We ran DFT (PBEsol) on Gd$_{3}$ScO [Pm$\bar{3}$m, No. 221] (at 3 GPa) (remark: not the ground state) and found that its electronic DOS in a window of about ±0.2 eV centered on the Fermi energy is 0.937 states/eV per atom, its spin polarisation near the Fermi level is -27.06 % and its maximum local spin moment is 6.932 Bohr magnetons.
We ran PBEsol+D3(BJ) on Bi2OTe2 [Cmc21] and found that its computed direct band gap is 0.881 eV.
When SnHgSe$_{2}$ [Pmmn, No. 59] is calculated with r²SCAN+rVV10, the formation energy is -0.2 eV per atom.
When LaThSe$_{4}$Cl$_{4}$ [C2, No. 5] is calculated with MACE-MPA-0 (machine-learned potential) (remark: doubtful: it includes the strain energy of another functional's geometry), the formation energy is -1.7 eV per atom.
We ran r2SCAN meta-GGA on Pb3SnO6 [R-3] (-1% uniaxial strain along [11-20]) and found that its unit-cell parameter c is 14.21 Å, its mass per unit volume is 9.673 g/cm3, its mean nearest-neighbour distance is 2.170 Å, its d$_{min}$(Sn–first shell) is 2.066 Å, its maximum distance from Sn to its first-shell neighbors is 2.072 Å and its mean transverse normal strain is 0.329 %.
We ran PET-OMat-S (machine-learned potential) on HfV$_{3}$Ga$_{2}$C$_{2}$ [P3m1, No. 156] and found that its lowest zone-center optical phonon frequency (negative if imaginary) is 81.91 cm-1.
When Mg$_{2}$SnSiN$_{4}$ [I$\bar{4}$2m, No. 121] (at 4 GPa) is calculated with r2SCAN meta-GGA, the average volume per atom is 12 Å³ per atom.
We ran HSE06 hybrid DFT on Mg$_{2}$RuIn$_{3}$ [R$\bar{3}$m, No. 166] and found that its bulk modulus K is 79 GPa.